{"formula": "Na monomer on Pt(100)", "xc": "transition-state theory on PBEsol with r2SCAN+rVV10's prefactor", "remark": "the same calculation in r2SCAN+rVV10 missed its lab check on barriers; only a scale, as the barrier is under 3 kT", "rate per path of hopping in the easiest direction (400 °C) [s⁻¹]": 1.4e+11}
{"formula": "single Mo adatom on the Cu(111) surface whose outermost layer is one-quarter Cr", "xc": "transition-state theory on RPBE with PBEsol's prefactor", "remark": "not checked against measurements; the search for paths was incomplete; functionals disagree on its spin; the added element's arrangement is assumed", "rate per path of hopping in the easiest direction (25 °C) [s⁻¹]": 0.17, "rate per path of hopping in the easiest direction (100 °C) [s⁻¹]": 72, "rate per path of hopping in the easiest direction (250 °C) [s⁻¹]": 73000, "rate per path of hopping in the easiest direction (400 °C) [s⁻¹]": 3.4e+06}
{"formula": "Mn monomer on Al(100)", "xc": "transition-state theory on PBEsol with r2SCAN+rVV10's prefactor", "remark": "the same calculation in r2SCAN+rVV10 missed its lab check on barriers", "rate per path of hopping in the easiest direction (25 °C) [s⁻¹]": 6.7e-06, "rate per path of hopping in the easiest direction (100 °C) [s⁻¹]": 0.027, "rate per path of hopping in the easiest direction (250 °C) [s⁻¹]": 360, "rate per path of hopping in the easiest direction (400 °C) [s⁻¹]": 68000}
{"formula": "Ge monomer on Ta(100)", "xc": "transition-state theory on PBEsol with r2SCAN+rVV10's prefactor", "remark": "the same calculation in r2SCAN+rVV10 missed its lab check on barriers", "rate per path of hopping in the easiest direction (25 °C) [s⁻¹]": 4.4e-23, "rate per path of hopping in the easiest direction (100 °C) [s⁻¹]": 4.9e-16, "rate per path of hopping in the easiest direction (250 °C) [s⁻¹]": 5.2e-08, "rate per path of hopping in the easiest direction (400 °C) [s⁻¹]": 0.0015}